Computed values

r²SCAN+rVV10 gives Mo(CO)6 adsorbed on a full inhibitor layer of butanal (bound by butanal → C4H7O* + ½ H2; 5.6 per nm²) on bare (100) face of TiN (1.78 nm² supercell) a shortest C–H distance between the molecule and an inhibitor (C in the molecule, H in the inhibitor) of 2.62 angstrom, a Δz of the precursor's Mo from the undisturbed layer's top heavy atom, positive above it of 1.3 angstrom and a net molecular charge in the adsorbed state (Bader partitioning) of -0.03 e.
r²SCAN+rVV10 gives bis(ethylcyclopentadienyl)ruthenium adsorbed on a full inhibitor layer of pinacolborane (bound by HBpin → BC6H12O2* + ½ H2; 2.5 per nm²) on bare Ru(0001) slab (1.57 nm² supercell) a shortest C–H distance between the molecule and an inhibitor (C in the molecule, H in the inhibitor) of 2.62 angstrom, a Δz of the precursor's Ru from the undisturbed layer's top heavy atom, positive above it of 2.6 angstrom and a net molecular charge in the adsorbed state (Bader partitioning) of 0.00 e.